Calculated properties

When the reaction Si3H8(g) → Si2H5* + SiH3* (dissociative adsorption) at neighbouring atoms of two dimers in one row (bare Si and bare Si) on otherwise H-terminated Si(001)-(2×1) (A = 2.36 nm² per surface cell) is calculated with transition-state theory on RPBE//r2SCAN+rVV10 (remark: r2SCAN+rVV10 missed its lab check on barriers), the log10 of the reaction rate per free site in s⁻¹ from the gas at 1 Torr and 400 °C is -3.8, the log10 of the reaction rate per free site in s⁻¹ from the gas at 1 Torr and 600 °C is -2.7, the log10 of the reaction rate per free site in s⁻¹ from the gas at 1 Torr and 800 °C is -1.9 and the log10 of the reaction rate per free site in s⁻¹ from the gas at 1 Torr and 1000 °C is -1.4.
When the etch step H(g) → H (on its neighbour O), with none of the surface's bonds parted (the first reaction of H• near the Si-O back bond of (*O)2(*S)SiF; S in place of one of the site's O neighbours) on α-cristobalite SiO2(101) with 4.9 single silanols per nm² (1.63 nm² cell) is calculated with transition-state theory on r2SCAN+rVV10 (remark: this method missed its lab check on barriers; another bond may react more easily; semilocal DFT tends to lower or remove radicals' barriers), the log10 of the reaction rate per free site (s⁻¹) from the gas at 1 Torr and 25 °C is -18.8, the log10 of the reaction rate per free site (s⁻¹) from the gas at 1 Torr and 250 °C is -8.6 and the log10 of the reaction rate per free site (s⁻¹) from the gas at 1 Torr and 600 °C is -3.1.
We ran transition-state theory on ωB97M-V//r2SCAN+rVV10 on the reaction GeH4(g) + Cl* → GeH3* + HCl(g) (exchange with a surface group; the two bonds swap partners) at a surface Ge atom next to Ge on (2×1) phase of Cl-covered Si(001) (A = 2.36 nm² per surface cell) (remark: not checked against measurements) and found that its log10 of the reaction rate per free site in s⁻¹ from the gas at 1 Torr and 400 °C is -8.0, its log10 of the reaction rate per free site in s⁻¹ from the gas at 1 Torr and 600 °C is -5.4, its log10 of the reaction rate per free site in s⁻¹ from the gas at 1 Torr and 800 °C is -3.7 and its log10 of the reaction rate per free site in s⁻¹ from the gas at 1 Torr and 1000 °C is -2.5.